Calculated properties

At the PBE+D3(BJ) level, a freestanding sheet of BiSbSeTe₂ (space group C2/m, #12) (layer count 1) shows a VBM depth below vacuum of 5.1 eV.
According to revPBE+D3(BJ), the 4H-SiC (10-10) surface (hydrogen-terminated film, 10.7 Å thick) has a VBM depth below vacuum of 4.9 eV.